PBE predicts that InLi7O4 in C2/m has a m_e* of 0.66 m_0.